Computed values

At the HSEsol level, the v_{Ca}–H_{i} complex in cubic CaF2 (most favourable atomic arrangement for each defect charge) (remark: not checked against measurements) shows a relaxation volume in charge state -1 with the Fermi level at the valence band maximum of 9.4 Å3, a trace of the relaxation volume tensor for q = -1, E_F at the CBM of -1.7 Å3, a lowest (most negative or least positive) strain derivative of the formation energy among defect orientations, (001) biaxial tension, charge state -1, Fermi level at the valence band maximum of -109 meV/%, a maximum dE_f/dε over defect orientations for biaxial tensile strain in the (001) plane, q = -1, E_F at the VBM of -61 meV/%, a minimum ∂E_form/∂ε over orientations, uniaxial tension along [110] with lateral relaxation, charge state -1, Fermi level at E_v of -33 meV/% and a max. dE_f/dε over orientations (uniaxial stress ∥ [110], tensile ε > 0, q = -1, E_F = E_VBM) of -16 meV/%.
According to DD-r2SCAN, the C_{Ge}–O_{i} complex in Ge (most favourable atomic arrangement for each defect charge) has a relaxation volume in charge state 0 of -14.1 Å3, a minimum dE_f/dε over defect orientations for biaxial tensile strain in the (001) plane, charge state 0 of 66 meV/%, a largest (most positive or least negative) strain derivative of the formation energy among defect orientations, (001) biaxial tension, q = 0 of 93 meV/%, a rate of change of the formation energy with uniaxial-stress tensile strain along [110], q = 0, lowest value over orientations of -7 meV/% and a strain sensitivity of the defect formation energy under [110] uniaxial tensile stress, signed maximum over orientations (q = 0) of 82 meV/%.
At the r2SCAN level, a P_{Al} center in Al3Sc (space group Pm-3m, cubic) shows an Ω_rel (supercell size: 216 sites) of -3.2 Å3, a separation between the defect atom and its nearest Sc neighbour of 2.77 Å and a Bader charge of the P defect atom of -1.66 e.
At the HSE06 level, a Mg_{Ga} center in GaAs (most favourable atomic arrangement for each defect charge) shows a relaxation volume in charge state -1 with the Fermi level at the valence band maximum of 7.0 Å3, a trace of the relaxation volume tensor for q = -1, E_F at the CBM of -11.8 Å3, a dE_f/dε_∥ ((001) biaxial strain, tension positive, charge state -1, E_F = E_VBM) of -36 meV/% and a dE_f/dε (uniaxial stress ∥ [110], tensile ε > 0, q = -1, E_F = E_VBM) of -18 meV/%.
At the r2SCAN level, Al vacancy in AuAl (space group P21/m) (site of multiplicity 2 and symmetry m, lowest such form found, cell with β = 92°) shows an Ω_rel (supercell size: 96 sites) of -6.9 Å3.
According to PBEsol, a F_{i} center in Cu (lowest-energy structure on the migration pathway) (remark: this method missed its lab check) has a relaxation volume ΔV_rel of 15.7 Å3.
According to r2SCAN, a Pt_{Ni} center in NiAl (space group Pm-3m, cubic) has an Ω_rel (supercell size: 216 sites) of 6.2 Å3, a separation between the defect atom and its nearest Al neighbour of 2.55 Å and a Bader charge of the Pt defect atom of -3.08 e.
At the DD-r2SCAN level, an Al_{Sn} center in rutile SnO2 (space group P42/mnm, tetragonal) (most favourable atomic arrangement for each defect charge) (remark: not checked against measurements) shows a relaxation volume in charge state 0 of -6.4 Å3.
According to PBEsol, As on N's site next to a vacancy of N in beta-Si3N4 (space group P63/m) (in the lowest form on its migration path) (remark: not checked against measurements) has a relaxation volume in charge state +1 with the Fermi level at the valence band maximum of 10.5 Å3 and a trace of the relaxation volume tensor for q = +1, E_F at the CBM of 12.6 Å3.
According to r2SCAN, an O_{i} center in Al2Sc (space group Fd-3m, cubic) has an Ω_rel (supercell size: 192 sites) of 7.8 Å3 and a separation between the defect atom and its nearest Al neighbour of 1.84 Å.
At the HSE06 level, an Ag_{Al} center in AlN (most favourable atomic arrangement for each defect charge) (remark: not checked against measurements) shows a relaxation volume in charge state 0 of 8.7 Å3, a dE_f/dε for biaxial strain in the (001) plane, tension positive, q = 0 of -194 meV/%, a rate of change of the formation energy with uniaxial-stress tensile strain along [100], q = 0, lowest value over orientations of -108 meV/% and a strain sensitivity of the defect formation energy under [100] uniaxial tensile stress, signed maximum over orientations (q = 0) of -39 meV/%.
According to HSE06, a Pd_{Ga} center in β-Ga2O3 (most favourable atomic arrangement for each defect charge) (remark: not checked against measurements) has a relaxation volume in charge state +1 with the Fermi level at the valence band maximum of 1.2 Å3, a trace of the relaxation volume tensor for q = +1, E_F at the CBM of 8.6 Å3, a dE_f/dε_∥ ((001) biaxial strain, tension positive, charge state +1, E_F = E_VBM) of -17 meV/% and a dE_f/dε (uniaxial stress ∥ [100], tensile ε > 0, q = +1, E_F = E_VBM) of 7 meV/%.
According to HSE06, the Ge_{Al}–H_{i} complex in α-Al2O3 (space group R-3c, rhombohedral) (most favourable atomic arrangement for each defect charge) (remark: not checked against measurements) has a relaxation volume in charge state 0 of 6.4 Å3, a dE_f/dε for biaxial strain in the (001) plane, tension positive, q = 0 of -308 meV/% and a strain derivative of the defect formation energy under uniaxial tension along [100], charge state 0 of -108 meV/%.
According to HSE06, a W_{Hf} center in ordered Hf0.5Zr0.5O2 (space group Pc, monoclinic) (ordered phase of the alloy, minimum-energy defect configuration at each q) (remark: not checked against measurements) has a relaxation volume in charge state +1 with the Fermi level at the valence band maximum of -4.5 Å3 and a trace of the relaxation volume tensor for q = +1, E_F at the CBM of -2.8 Å3.
According to DD-r2SCAN, Sn on Ga's site next to a vacancy of Ga in InGaZnO4 (space group P2/m) (with its cations ordered, in its lowest form at each charge) (remark: not checked against measurements) has a relaxation volume in charge state -2 with the Fermi level at the valence band maximum of 11.2 Å3, a trace of the relaxation volume tensor for q = -2, E_F at the CBM of 3.8 Å3, a dE_f/dε_∥ ((001) biaxial strain, tension positive, charge state -2, E_F = E_VBM) of -265 meV/% and a dE_f/dε (uniaxial stress ∥ [100], tensile ε > 0, q = -2, E_F = E_VBM) of -40 meV/%.
At the HSE06 level, Si on Ga's site next to a vacancy of Ga in wurtzite GaN (space group P63mc) (in the lowest form on its migration path) (remark: a rival form or path lies close; not checked against measurements) shows a relaxation volume in charge state -2 with the Fermi level at the valence band maximum of -2.1 Å3 and a trace of the relaxation volume tensor for q = -2, E_F at the CBM of -14.3 Å3.